First-principles data

## reaction Ru(C6H6)(chd)(g) → Ru(s) + 17/2 C(s) + 7/2 CH4(g), chd: 1,3-cyclohexadiene
rev-vdW-DF2 results
remark: this method missed its lab check, putting depositions too far uphill
electronic energy change of the reaction, ΔE: -5.39 eV
Gibbs free energy of reaction at 200 °C and 1 bar partial pressure of each gas: -7.00 eV
Gibbs free energy of reaction at 300 °C and 1 bar partial pressure of each gas: -7.30 eV
Gibbs free energy of reaction at 400 °C and 1 bar partial pressure of each gas: -7.58 eV

## reaction IrCp(CO)2(g) + 1/4 CH3OH(g) → Ir(s) + CpH(g) + 9/4 CO(g)
optB88-vdW//rev-vdW-DF2 results
remark: this method missed its lab check, putting depositions too far uphill
electronic energy change of the reaction, ΔE: 1.48 eV
Gibbs free energy of reaction at 200 °C and 1 bar partial pressure of each gas: -0.05 eV
Gibbs free energy of reaction at 300 °C and 1 bar partial pressure of each gas: -0.34 eV
Gibbs free energy of reaction at 400 °C and 1 bar partial pressure of each gas: -0.62 eV

## reaction Rh(CH2CHCHCH2)Cp(g) + 18 N2O(g) → Rh(s) + 9 CO2(g) + 11/2 H2(g) + 18 N2(g)
RPBE//rev-vdW-DF2 results
remark: this method missed its lab check, putting depositions too far uphill
electronic energy change of the reaction, ΔE: -43.21 eV
Gibbs free energy of reaction at 200 °C and 1 bar partial pressure of each gas: -53.88 eV
Gibbs free energy of reaction at 300 °C and 1 bar partial pressure of each gas: -55.75 eV
Gibbs free energy of reaction at 400 °C and 1 bar partial pressure of each gas: -57.67 eV

## reaction MoH2(EtCp)2(g) + 4 CH3CH2OH(g) → Mo(s) + 4 CH3CHO(g) + 7 C2H4(g)
optB88-vdW//rev-vdW-DF2 results
remark: this method missed its lab check, putting depositions too far uphill
electronic energy change of the reaction, ΔE: 5.63 eV
Gibbs free energy of reaction at 200 °C and 1 bar partial pressure of each gas: 0.02 eV
Gibbs free energy of reaction at 300 °C and 1 bar partial pressure of each gas: -1.01 eV
Gibbs free energy of reaction at 400 °C and 1 bar partial pressure of each gas: -2.03 eV

## reaction 4 AlH3(N(CH3)3)(g) + NiCp(NO)(g) → NiAl3(s) + AlCp(g) + 4 N(CH3)3(g) + 7/2 H2(g) + NH3(g) + H2O(g)
optB88-vdW//rev-vdW-DF2 results
remark: this method missed its lab check, putting depositions too far uphill
electronic energy change of the reaction, ΔE: -3.36 eV
Gibbs free energy of reaction at 200 °C and 1 bar partial pressure of each gas: -6.44 eV
Gibbs free energy of reaction at 300 °C and 1 bar partial pressure of each gas: -7.12 eV
Gibbs free energy of reaction at 400 °C and 1 bar partial pressure of each gas: -7.79 eV

## reaction Ir(acac)3(g) + 5 AlH(CH3)2(g) → IrAl(s) + 4 AlH2(CH3)(g) + 3 CH2CCHCCH(g) + 6 CO(g) + 12 H2(g), acac: acetylacetonate
rev-vdW-DF2 results
remark: this method missed its lab check, putting depositions too far uphill
electronic energy change of the reaction, ΔE: 22.85 eV
Gibbs free energy of reaction at 200 °C and 1 bar partial pressure of each gas: 6.94 eV
Gibbs free energy of reaction at 300 °C and 1 bar partial pressure of each gas: 4.30 eV
Gibbs free energy of reaction at 400 °C and 1 bar partial pressure of each gas: 1.66 eV

## reaction 3 Ir(CH2CHCH2)3(g) + 10 SiH3Cl(g) → Ir3Si5(s) + 9 CH3CHCH2(g) + 5 SiCl2(g) + 21/2 H2(g)
RPBE//rev-vdW-DF2 results
remark: this method missed its lab check, putting depositions too far uphill
electronic energy change of the reaction, ΔE: -6.34 eV
Gibbs free energy of reaction at 200 °C and 1 bar partial pressure of each gas: -14.41 eV
Gibbs free energy of reaction at 300 °C and 1 bar partial pressure of each gas: -16.06 eV
Gibbs free energy of reaction at 400 °C and 1 bar partial pressure of each gas: -17.71 eV

## reaction Al(CH3CH(CH2)CH3)3(g) + Co(Me-amd)2(g) → CoAl(s) + CH3CH(CH3)CH3(g) + 2 CH3C(CH2)CH3(g) + 1/4 CH3CCH(g) + 13/4 CH3CN(g) + 3/4 HCN(g) + 15/4 H2(g), Me-amd: N,N'-dimethylacetamidinate
r2SCAN+rVV10//rev-vdW-DF2 results
remark: this method missed its lab check, putting depositions too far uphill
electronic energy change of the reaction, ΔE: 4.35 eV
Gibbs free energy of reaction at 200 °C and 1 bar partial pressure of each gas: -2.80 eV
Gibbs free energy of reaction at 300 °C and 1 bar partial pressure of each gas: -4.04 eV
Gibbs free energy of reaction at 400 °C and 1 bar partial pressure of each gas: -5.29 eV

## reaction Co(EtCp)2(g) + 2 SiH2Cl2(g) → CoSi2(s) + 2 cyclo[C(CHCH3)CHCHCHCH](g) + H2(g) + 4 HCl(g)
rev-vdW-DF2 results
remark: this method missed its lab check, putting depositions too far uphill
electronic energy change of the reaction, ΔE: 3.41 eV
Gibbs free energy of reaction at 200 °C and 1 bar partial pressure of each gas: 0.50 eV
Gibbs free energy of reaction at 300 °C and 1 bar partial pressure of each gas: -0.03 eV
Gibbs free energy of reaction at 400 °C and 1 bar partial pressure of each gas: -0.57 eV

## reaction 5/13 Al3Ta(s) + AlH(CH3)2(g) → 7/13 Al4C3(s) + 5/13 TaC(s) + 7/2 H2(g)
rev-vdW-DF2 results
remark: this method missed its lab check, putting depositions too far uphill
electronic energy change of the reaction, ΔE: -0.51 eV
Gibbs free energy of reaction at 200 °C and 1 bar partial pressure of each gas: -1.95 eV
Gibbs free energy of reaction at 300 °C and 1 bar partial pressure of each gas: -2.14 eV
Gibbs free energy of reaction at 400 °C and 1 bar partial pressure of each gas: -2.34 eV

## reaction Ru(CH3)Cp(CO)2(g) + 7 O2(g) → Ru(s) + 8 CO2(g) + 4 H2(g)
rev-vdW-DF2 results
remark: this method missed its lab check, putting depositions too far uphill
electronic energy change of the reaction, ΔE: -28.63 eV
Gibbs free energy of reaction at 200 °C and 1 bar partial pressure of each gas: -31.04 eV
Gibbs free energy of reaction at 300 °C and 1 bar partial pressure of each gas: -31.44 eV
Gibbs free energy of reaction at 400 °C and 1 bar partial pressure of each gas: -31.85 eV

## the reaction NiCp(NO)(g) + 5 SiH2Cl2(g) → NiSi2(s) + CpH(g) + 3 SiCl2(g) + 4 HCl(g) + NH3(g) + H2O(g)
RPBE//rev-vdW-DF2 results
remark: this method missed its lab check, putting depositions too far uphill
electronic energy change of the reaction, ΔE: 2.82 eV
Gibbs free energy of reaction at 200 °C and 1 bar partial pressure of each gas: 0.32 eV
Gibbs free energy of reaction at 300 °C and 1 bar partial pressure of each gas: -0.24 eV
Gibbs free energy of reaction at 400 °C and 1 bar partial pressure of each gas: -0.80 eV